Calculated properties

At the PET-OMat-S (machine-learned potential) level, Se substituting for I in a sheet of ZrS2I2 (1 in 12) shows a ΔE_sub of 1.12 eV.
According to LDA, O-site P in layered CrLiO2 (1 out of 14) (remark: not the ground state) has a net spin magnetization integrated over the cell of 20 Bohr magnetons and a maximum local spin moment of 2.558 Bohr magnetons.
According to AM05, Sn-site Ge in alpha-SnO [P4/nmm] (1 out of 16) (remark: doubtful: it includes the strain energy of another functional's geometry) has a ΔE_sub of 0.45 eV.
At the HSE03 level, Ni2Y2Si [C2/m] shows a calculated VBM–CBM gap of 0.00 eV.